Formula & Space group & System & Functional & Remark & Result \\
\hline
zinc blende CdTe & #216 & Te-site As paired with Cd-site In, charge 0, atom: As with 1 In at 2.59 Å and 3 Cd at 2.62 to 2.63 Å, part of the defect & r2SCAN ΔSCF & such values missed their lab check & core-level As 3d binding-energy shift (relative to As on Te's site at charge -1) 0.66 eV; initial-state part of the As 3d shift (relative to As on Te's site at charge -1) 0.67 eV; final-state (screening) part of the As 3d shift (relative to As on Te's site at charge -1) -0.01 eV \\
Al2O3 on In0.5Ga0.5As(110) & - & As atom (bonded to 1 Si at 2.42 Å, 1 Ga at 2.49 Å and 1 In at 2.67 Å; bonded to the added Si; 0.6 Å into the In0.5Ga0.5As from the interface) at a Ga dangling bond (backed by three As) with Si in place of the Ga (charge +1; spin moment 1 μB; 1.0 Å into the In0.5Ga0.5As from the interface) in a stack & HSE06 ΔSCF & atoms' shifts narrowly missed their lab check; one small model of the interface; the alloy is an ordered stand-in; the mean of any spin-split line & core-level As 3d binding-energy shift (relative to the same atom without the defect) 0.67 eV \\
zinc blende GaAs & #216 & Ga-site Zn paired with a vacancy on the As sublattice, charge +2, atom: As with 1 Zn at 2.38 Å and 3 Ga at 2.43 to 2.46 Å, 2.4 Å from the defect & r2SCAN ΔSCF & such values missed their lab check; one k-point can split like atoms by about 0.3 eV & core-level As 3d binding-energy shift (relative to the perfect crystal) 0.19 eV; initial-state part of the As 3d shift (relative to the perfect crystal) 0.17 eV; final-state (screening) part of the As 3d shift (relative to the perfect crystal) 0.02 eV \\
CuAu-I ordered In0.5Ga0.5As & #115 & Ga-site Be, In and Ga in alternate (001) planes (the real alloy is mostly random), charge -1, atom: As with 1 Be at 2.32 Å, 1 Ga at 2.47 Å and 2 In at 2.61 Å, 2.3 Å from the defect & r2SCAN ΔSCF & such values missed their lab check; one k-point can split like atoms by about 0.3 eV & core-level As 3d binding-energy shift (relative to the perfect crystal) -0.41 eV; initial-state part of the As 3d shift (relative to the perfect crystal) -0.45 eV; final-state (screening) part of the As 3d shift (relative to the perfect crystal) 0.04 eV \\
diamond-cubic Ge & #227 & As–vacancy pair (E center), at the measured lattice, charge -1, atom: As with 3 Ge at 2.48 Å, part of the defect & PBEsol ΔSCF on r2SCAN geometries & such values missed their lab check; the ground state's spin is unsure; one k-point can split like atoms by about 0.3 eV; less sure, as charge may have moved towards the hole & core-level As 3d binding-energy shift (relative to As on Ge's site at charge +1) -1.03 eV \\